crystal	space group	case	functional	remark	result
Ti substituting for W at the coincidence interface of tetragonal WSi2(110) with Si-terminated 3C-SiC(111)	-	one solute atom per 0.71 nm², matched at 4:9 surface cells, rotated by 0.2°, SiC strained by -1.7% and -2.5%	PBEsol	not checked against measurements; an idealized interface, with no sites tried inside the SiC	segregation energy from a substitutional site in bulk WSi2 (negative if bound) (most stable site) -0.27 eV
Pd_4/β-Si3N4(0001) (bare surface)	-	lowest form found, unreacted with the surface	PBEsol	the same calculation in r2SCAN+rVV10 missed its lab check; a much lower form may have been missed; the surface is metastable, as it has a lower form	binding energy per atom against isolated adatoms (positive if bound) -0.18 eV; energy to detach one atom as an isolated adatom -0.44 eV; energy per atom relative to the bulk metal 0.10 eV; binding energy per atom against free atoms (positive if bound) 4.34 eV; energy to split into adsorbed clusters of 2 and 2 atoms -0.49 eV
wurtzite AlN	P63mc	Hf on Al's site next to a vacancy of Al, charge 0, spin 1, about Cs symmetry, nucleus: Al with 4 N at 1.87 to 1.89 Å, 1.89 Å from the atom with the most spin, mean of 2 alike	HSE06	-	quadrupole coupling eQVzz/h of ²⁷Al 4.07 MHz; field-gradient asymmetry η 0.58; net spin on the atom (in its Voronoi cell) 0.003 electrons; net s spin on the atom (in its PAW sphere) -0.003 electrons; net p spin on the atom (in its PAW sphere) -0.005 electrons; net d spin on the atom (in its PAW sphere) 0.005 electrons
a-InGaZnO4 (6.9 OH/nm²)	-	band of the C-C stretch of CH3 bonded to C (mixed with the rock of CH3 bonded to C; skeletal bend at C bonded to three C and N; the highest in wavenumber of 3 such; 2 modes per cell) at the reacting site before the step O-H* + O-SiH2(NHtBu)* → (O)2SiH2* + tBuNH2 (earlier: SiH2(NHtBu)2 binds at O-H and loses NHtBu as tBuNH2), 1.2 nm² cell	r²SCAN+rVV10	such values missed their lab check in r2SCAN+rVV10; one small patch, and a learned potential made the glass	harmonic wavenumber of the band's lowest mode 1237 cm-1; harmonic wavenumber of the band's highest mode 1243 cm-1
RuF5* dissociation to RuF4* + F* on the Ru/Si termination of CsCl-type RuSi(110), Cl-precovered at 6.2 nm⁻²	-	0.97 nm² cell	r²SCAN+rVV10//rev-vdW-DF2	the same calculation in rev-vdW-DF2 missed its lab check on clean surfaces' barriers; the saddle has no imaginary mode on a rigid slab; the surface itself rearranges; the search may have missed a lower arrangement of the layer	energy of the transition state relative to the gas-phase reactant -3.10 eV; energy of the transition state less that on the clean surface, both relative to the gas 0.66 eV
gaseous BCl3(NMe3)	-	name: trichloro(trimethylamine)boron	G0W0@ωB97X-D3(BJ)//ωB97X-D3(BJ)	-	binding energy of occupied level 1 (counted from the highest, with levels of like energy grouped) 10.4 eV; binding energy of occupied level 2 (counted from the highest, with levels of like energy grouped) 10.7 eV; binding energy of occupied level 3 (counted from the highest, with levels of like energy grouped) 11.4 eV; binding energy of occupied level 4 (counted from the highest, with levels of like energy grouped) 11.5 eV; binding energy of occupied level 5 (counted from the highest, with levels of like energy grouped) 13.5 eV; binding energy of occupied level 6 (counted from the highest, with levels of like energy grouped) 13.6 eV
hydroxylated rutile SnO2(110), with 4.7 terminal OH and 4.7 bridging OH per nm²	-	reaction OH* + phenol → OPh* + H2O (surface group's replacement), 1.29 nm² cell	rev-vdW-DF2//r²SCAN+rVV10	not checked against measurements; sensitive to the slab's thickness	activation barrier (from the adsorbed state) 1.14 eV; transition-state energy (relative to the separated reactants) 0.37 eV; reverse barrier (from the adsorbed products) 0.92 eV; overall barrier (largest rise from any state to a later one, desorption included) 1.14 eV
ZrSiO4	I41/amd	F on O's site next to N on O's site, charge -1, spin 1/2, about Cs symmetry, nucleus: Zr with 7 O at 2.15 to 2.32 Å and 1 F at 2.26 Å, with the most spin	r²SCAN on HSE06 geometries	this charge is never the stable one	net spin on the atom (in its Voronoi cell) 0.643 electrons
ordered Hf0.5Zr0.5O2	Pc	Rh_Hf, net spin 0 μB at charge -3 and 1 μB at charge -4, in a metastable form at charge -3	r²SCAN + one-dimensional multiphonon theory with HSE06 coupling	it has rearranged away from the named sites; one charge is never the lowest (negative U); the repulsion is overstated; such values missed their lab check badly, and real capture can be far faster	direct multiphonon capture cross-section at 300 K (electron capture at charge -3) 6.8e-22 cm²
gas-phase protolysis Ti(NH2)CpCl2 + NH3 → Ti(NH2)2CpCl + HCl	-	-	ωB97X-D3(BJ)	-	Ti-N distance (new bond in the first product) 1.89 Å; Ti-N Mayer bond order (new bond in the first product) 1.19; Hirshfeld charge on the Ti in the first product 0.42 e; H-Cl distance (new bond in the second product) 1.28 Å; H-Cl Mayer bond order (new bond in the second product) 0.99
Re_3 cluster on the clean MgO(100) surface	-	unreacted with the surface	r²SCAN+rVV10	this method missed its lab check; the program warned about an electronic state; the flat form isn't level	energy of the heaped or upright form less the flat-lying form -0.14 eV
substitutional Ru at the Si site 2.1 Å below the Sc-terminated ScSi(010) surface	-	axes c < a < b	RPBE on rescaled rev-vdW-DF2 geometries	the same calculation in rev-vdW-DF2 missed its lab check on pure metals; run without spin, though it may be magnetic	substitution energy (Ru taken from solid Ru, Si returned to solid Si) 1.02 eV